DFT results

## NiCu2 (C2/m)
EAM (force field) results
volume: 12 Å³/atom

## monoclinic PdNi₃GeSi₃ (Pm)
PBE results
density of states within about 0.2 eV of the Fermi level: 0.297 states/eV per atom

## monoclinic gallium oxide, (010)-plane biaxial strain: -1.5%
PBEsol results
energy relative to the unstrained cell: 5.526 meV/atom
mean in-plane stress, positive in tension: -5.325 GPa

## monoclinic ordered Sn₀.₅Si₀.₅O₂ (Cc), uniaxial strain ∥ [010]: -1.2%
r²SCAN results
volume: 16 Å³/atom

## rhombohedral BiSbSe₂Te (R3m)
r²SCAN+D3(BJ) results
volume: 30 Å³/atom

## rhombohedral octalithium stannate (Li₈SnO₆) (R-3)
PBEsol results
remark: without LO-TO splitting
highest zone-center phonon frequency: 633 cm-1

## tetragonal CsRbMnHgF₆ (I-4m2)
MACE-MPA-0+D3(BJ) (machine-learned potential) results
volume: 18 Å³/atom

## HfCo2Si (P4/mmm), +0.5% uniaxial strain along [110]
PBEsol results
lattice constant a: 2.781 Å
lattice constant c: 6.460 Å
density: 10.79 g/cm³
mean distance to the nearest neighbour: 2.455 Å
shortest distance from Hf to its first shell of neighbours: 2.740 Å
longest distance from Hf to its first shell of neighbours: 2.781 Å